Computed values

- C2F4 adsorbed on hydroxylated α-cristobalite SiO2(101) with 4.9 single Si–OH groups per nm², coverage 0.61 per nm², reacted: C2HOF4 (with OH from the surface, on Si): r2SCAN+rVV10 (remark: this method missed its lab check; other products may be lower) reactive adsorption energy relative to the gas-phase molecule (negative = exothermic) -0.84 eV
- atomic N adsorbate on Si(111) capped with one H per top Si atom, coverage 0.87 per nm², reacted: NH (with H from the surface, on Si): HSE06-D3//r2SCAN+rVV10 (remark: not checked against measurements; other products may be lower) reactive adsorption energy relative to the gas-phase molecule (negative = exothermic) -4.16 eV